DFT results

When Hf substituting for La (Hf_La) in ordered Mg0.5Zn0.5La in P4/mmm (site fraction 1/16) is calculated with HSE06, the density of states N(E) averaged over approximately E_F ± 0.4 eV is 0.756 states/eV per atom. When Zr2VCo3 in R-3m is calculated with HSE12s, the density of states N(E) averaged over approximately E_F ± 0.4 eV is 0.546 states/eV per atom, the arithmetic mean of the Voigt and Reuss shear moduli is 81.15 GPa, the VRH Young's modulus is 212.1 GPa, the second-order elastic constant C11 is 331.0 GPa, the second-order elastic constant C12 is 78.04 GPa and the second-order elastic constant C13 is 116.9 GPa. When P substituting for N (P_N) (next to 3 Nb and 3 Zr) in ordered ZrTa0.5Nb1.5N3 in Pm (site fraction 1/12) is calculated with r2SCAN, the density of states N(E) averaged over approximately E_F ± 0.4 eV is 0.330 states/eV per atom. We ran PBEsol on a neutral vacant Co site (Va_Co) (site 5 of 6) in Co6NiGe4 in P3m1 (periodic cell with 33 atoms) and found that its density of states N(E) averaged over approximately E_F ± 0.4 eV is 1.049 states/eV per atom, its electron spin polarization in an energy window around E_F is -28.52 %, its cell spin magnetic moment is 7.474 Bohr magnetons and its highest spin moment of any atom is 1.015 Bohr magnetons. When Te substituting for I (Te_I) in ZrIBr2 in Ama2 (site fraction 1/8) is calculated with LDA, the density of states N(E) averaged over approximately E_F ± 0.4 eV is 0.411 states/eV per atom. When W substituting for Mn (W_Mn) (next to 7 Al and 5 Mn) in gamma2-Mn5Al8 (site fraction 1/10) is calculated with HSE06, the density of states N(E) averaged over approximately E_F ± 0.4 eV is 0.351 states/eV per atom, the electron spin polarization in an energy window around E_F is -16.18 %, the cell spin magnetic moment is 29.76 Bohr magnetons and the highest spin moment of any atom is 3.727 Bohr magnetons. When Sc6ZnTe2 in P-62m is calculated with HSE06, the density of states N(E) averaged over approximately E_F ± 0.4 eV is 0.748 states/eV per atom. We ran SOGGA on a neutral O vacancy (next to 1 Cu and 1 La) in BaLaCuO4 in I4mm (35-atom cell) and found that its density of states N(E) averaged over approximately E_F ± 0.4 eV is 0.305 states/eV per atom. We ran PBEsol on a neutral B interstitial in HfCoAl2 in P4/mmm (32-atom cell) and found that its density of states N(E) averaged over approximately E_F ± 0.4 eV is 0.605 states/eV per atom and its highest spin moment of any atom is 0.254 Bohr magnetons. When Zn substituting for Ga (Zn_Ga) (3-fold site) in Ba2Sr3InGa5 in P-6m2 (site fraction 1/20) is calculated with HSE06, the density of states N(E) averaged over approximately E_F ± 0.4 eV is 0.472 states/eV per atom. When FeCo4Pd3 in Pm is calculated with r2SCAN, the density of states N(E) averaged over approximately E_F ± 0.4 eV is 0.818 states/eV per atom, the electron spin polarization in an energy window around E_F is -68.13 % and the highest spin moment of any atom is 3.157 Bohr magnetons. When Y2VRh3 in R-3m is calculated with r2SCAN, the density of states N(E) averaged over approximately E_F ± 0.4 eV is 0.573 states/eV per atom. When Chevrel phase CaMo6Se8 is calculated with HSE06, the density of states N(E) averaged over approximately E_F ± 0.4 eV is 0.298 states/eV per atom. When a neutral Cu vacancy in MgPtCu4 in F-43m (24-atom cell) is calculated with PBEsol, the density of states N(E) averaged over approximately E_F ± 0.4 eV is 0.360 states/eV per atom. We ran PBEsol on ordered Sr1.75Ca0.25Sb0.5As0.5 in Imma (long dopant–dopant distance) and found that its density of states N(E) averaged over approximately E_F ± 0.4 eV is 0.536 states/eV per atom and its pair interaction energy (negative = attractive) is -0.030 eV. We ran HSE03 on Pd substituting for Pt (Pd_Pt) (site 3 of 3) in La4Pt3Cu in Pmm2 (site fraction 1/12) and found that its density of states N(E) averaged over approximately E_F ± 0.4 eV is 0.712 states/eV per atom.